DFT results

When Sb at the Σ5 (210)[001] symmetric tilt grain boundary in bcc Mo (one solute atom per 0.89 nm²) is calculated with DFT (r2SCAN) (remark: not checked against measurements), the surface binding energy of the solute relative to a substitutional site in bulk Mo, negative for binding, at the most stable site on either fracture surface is -3.64 eV.
We ran r2SCAN+rVV10 on Nb at the coincidence interface of Mo(110) with two sheets of graphene (one solute atom per 1.12 nm², matched at 16:22 surface cells, rotated by 6.2°, graphene strained by -0.1% and -2.6%) (remark: not checked against measurements; an idealized interface, with no sites tried inside the graphene) and found that its free-surface segregation energy from a substitutional site in bulk Mo (negative if bound) (solute on the graphene fracture surface) is 5.92 eV.
We ran DFT (r2SCAN) on Cr at the Mo(110)/TaN(0001) coincidence interface with Ta-terminated WC-type TaN (1.05 nm² of interface per solute atom, surface cell ratio 15:14, relative rotation 0.4°, residual TaN strain 1.4% / -0.7%) (remark: not checked against measurements; an idealized interface, with no sites tried inside the TaN; the host has moments that may be an artifact) and found that its solute free-surface segregation energy, Mo fracture surface vs bulk Mo substitutional site (negative if favourable) is -0.37 eV.
We ran DFT (r2SCAN) on P at the coincidence boundary between Mo (110) and hexagonal wurtzite AlN (000-1) terminated by N (0.84 nm² of interface per solute atom, surface cell ratio 6:5, relative rotation 19.5°, residual AlN strain 1.4% / -0.6%) (remark: not checked against measurements; an idealized interface, with no sites tried inside the AlN; includes a transfer of charge that parted faces wouldn't have) and found that its E_seg,FS (solute, bulk Mo substitutional site to AlN fracture surface, negative if bound) is -3.18 eV.
We ran DFT (r2SCAN) on Ar segregated to the coincidence interface between Mo(110) and TiN(001) (0.84 nm² of interface per solute atom, surface cell ratio 12:10, relative rotation 26.2°, residual TiN strain -1.9% / -4.1%) (remark: not checked against measurements; an idealized interface, with no sites tried inside the TiN; the fracture surfaces are metastable) and found that its E_seg,FS (solute, bulk Mo substitutional site to TiN fracture surface, negative if bound) is -8.58 eV.